reaction Ru(tmm)(CO)3(g) → Ru(s) + 4 C(s) + 3/2 CO2(g) + 3/2 CH4(g), tmm: trimethylenemethane / r2SCAN+rVV10//rev-vdW-DF2 (remark: this method missed its lab check, putting depositions too far uphill) / E_elec(products) − E_elec(reactants) -3.42 eV / Gibbs free energy of reaction at 200 °C and 1 bar partial pressure of each gas -4.40 eV / Gibbs free energy of reaction at 300 °C and 1 bar partial pressure of each gas -4.59 eV / Gibbs free energy of reaction at 400 °C and 1 bar partial pressure of each gas -4.78 eV
α-quartz silicon dioxide, vacancy–P defect pair (V_O–P_Si), lowest-energy configuration for each charge state / HSE06 hybrid DFT (remark: not checked against measurements) / relaxation volume of the defect with charge 0 -7.9 Å^3
O₃ on chlorinated m-HfO₂(1̄11) with 2.3 on-top and 6.9 bridge-bonded Cl per nm², coverage 0.76 per nm², reacted: split into O2Cl (with Cl from the surface, unbound) and O (on Hf), 1 O-O bond opened / ωB97M-V//r2SCAN+rVV10 (remark: not checked against measurements; other products may be lower) / reactive adsorption energy E_ads vs. gas-phase adsorbate (more negative = stronger binding) 0.13 eV
amorphous Si₃N₄ with 4.3×10¹⁴ cm⁻² NH₂ and 4.3×10¹⁴ cm⁻² NH, reaction Ru(tmm)(CO)3 → Ru(tmm)(CO)2* + CO (Ru(tmm)(CO)3 = tricarbonyl(trimethylenemethane)ruthenium) at a full inhibitor layer of butanoic acid (bound by nPrCOOH + NH2* → C4H7O2* + NH3; 4.3 per nm²), simulation cell cross-section 1.16 nm² / optB88-vdW//r2SCAN+rVV10 (remark: not checked against measurements; from a constrained structure, not a true saddle; its edge-sharing tetrahedra may be unusually reactive; one patch of a glass that a learned potential made; the slab has a lower form) / transition-state energy relative to the separated reactants 2.80 eV / surface reaction barrier starting from the adsorbed state 3.57 eV / ΔE_TS = E_TS(with inhibitor) − E_TS(without inhibitor), best site on each surface 2.09 eV
zinc-blende aluminium phosphide in F4̄3m, #216, Cu interstitial (Cuᵢ), optimal growth conditions for doping, Cu at 0 eV on a chemical-potential scale where the pure element is 0 / r2SCAN with HSE06 band edges (remark: a lower state may be missing; not checked against measurements) / E_f(q = +1, E_F = E_VBM) -0.20 eV / E_f(q = -1, E_F = E_VBM) 4.93 eV / formation energy (E_F = E_g/2) 0.95 eV
amorphous Al₂O₃ surface with OH at an areal density of 7.2 nm⁻², Hf atom (bonded to 4 Br, and to 3 O of the surface) of intact adsorbed HfBr4, θ = 0.90 nm⁻² / PBEsol ΔSCF on r2SCAN+rVV10 geometries (remark: not checked against measurements; one small patch, and a learned potential made the glass; the surface is metastable, as it has a lower form; a bond of the surface opens; less sure for a transition metal in a compound) / XPS chemical shift of Hf 4f7/2 vs. Hf bonded to 4 Br in HfBr₄(g) -1.82 eV
a-InGaZnO₄, O atom (bonded to 1 In and 2 Ga; 3.47 Å from the defect) at interstitial H (charge -1; as H on metal; nearest metals Ga at 1.8 Å, In at 2.0 Å, Zn at 2.3 Å, Ga at 2.9 Å and In at 3.2 Å) / LAK on r2SCAN geometries (remark: such values missed their lab check; a learned potential made the glass; usually not the lowest form at this charge; includes a lasting rearrangement of the glass) / ¹⁷O QCC (C_Q) 5.25 MHz
MoNF₄ bound to the (001) face of β-Mo₂N terminated by both molybdenum and nitrogen / RPBE//rev-vdW-DF2 (remark: the same calculation in rev-vdW-DF2 missed its lab check) / formation energy taking Mo(s), HF(g), NH₃(g) and H₂(g) as the reference states -3.65 eV
cubic boron monoarsenide in F4̄3m, #216, Co incorporated on the B sublattice (Co_B), charge state -1, 3 unpaired electrons, free-carrier scattering neglected, defect concentration 1 × 10²⁰ cm⁻³ / r2SCAN + T-matrix and Boltzmann transport (remark: this method missed its lab check on dopants that give free carriers; leaves out scattering by the defect's spin or reorientation) / phonon thermal conductivity at 200 K 218 W m-1 K-1 / phonon thermal conductivity at 400 K 136 W m-1 K-1 / phonon thermal conductivity at 600 K 106 W m-1 K-1
Ru (0001), bare, HfCl4 adsorbed on a full inhibitor layer of diethyl disulfide (bound by Et2S2 → 2 C2H5S*; 2.5 per nm²), less one molecule per cell,, 1.57 nm² slab cell, gas phase at 10 Pa / transition-state theory on r2SCAN+rVV10 (remark: not checked against measurements; with estimated vibrations) / log10 of the equilibrium fractional coverage by the intact molecule at 250 °C, ignoring reactions 0.0
O⁻ formation from gas-phase AsO₂I⁻ by neutral loss of AsOI / ωB97M-V//ωB97X-D3(BJ) (remark: not checked against measurements) / 0 K dissociation energy 4.50 eV
stepped (0001) surface of 4H-SiC (bilayer step height), all other surface sites capped by H, reaction Br* + H* → HBr(g) (recombinative desorption) at an atom of a step's edge and a top atom bonded to it (C-Br and Si-H), periodic surface cell, 2.62 nm² / rev-vdW-DF2//r2SCAN+rVV10 (remark: not checked against measurements) / energy of reaction to the separated products 1.88 eV
the aqueous cleavage of the Si-O bond of Si(OSiH3)F2-OSiH3 (a cluster model of SiO2) by HF, no further explicit waters, etchant at 1 mol/L, associative path / ωB97M-V/C-PCM//B3LYP-D4 (remark: this method missed its lab check) / Δ‡G at 25 °C (greatest increase from the reactants or any preceding local minimum) 111.6 kJ mol⁻¹ / per-bond log10 TST rate (rate in s⁻¹) for 1 M etchant at T = 25 °C -6.8
NH₃-mediated Ge–Si bond scission in the SiGe model cluster Ge(SiH₃)(OH)₂-SiH₃ in water, direct mechanism with no adduct intermediate, 3 additional explicit waters, etchant concentration 1 mol/L / PBE0-D3(BJ)/SMD//B3LYP-D4 (remark: this method missed its lab check; ωB97M-V's barriers for Ge and SiGe are far above those from measured etch rates) / Δ‡G at 25 °C (greatest increase from the reactants or any preceding local minimum) 136.2 kJ mol⁻¹ / per-bond log10 TST rate (rate in s⁻¹) for 1 M etchant at T = 25 °C -11.1
the first transition state in the aqueous cleavage of the Si-O bond of Si(OH)2F-OSiH3 (a cluster model of SiO2) by HF2⁻ with NH4⁺, 3 further explicit waters, etchant at 1 mol/L, its parts already together, associative path; at this point: Si-F forms and H transfer / ωB97M-V/SMD//B3LYP-D4 / Si-O Wiberg bond order (bond to the leaving group) 0.73 / IAO charge on the central Si atom 1.96 e / IAO charge q(O) of the leaving atom -1.02 e / Wiberg index of the developing Si···F bond 0.21
beta-gallia, Zn incorporated on the Ga sublattice (Zn_Ga), lowest-energy configuration for each charge state / HSEsol (remark: the supercell may bias an open shell's anisotropy; not checked against measurements) / min eig(P_ij), elastic dipole tensor, q = +1, E_F − E_VBM = 0 (positive for expansion) -0.1 eV / elastic dipole P_mid (intermediate eigenvalue, positive for outward expansion of the crystal), charge +1, E_F = VBM 6.2 eV / elastic dipole tensor, max. principal value (q = +1, E_F at VBM, > 0 for expansion) 11.5 eV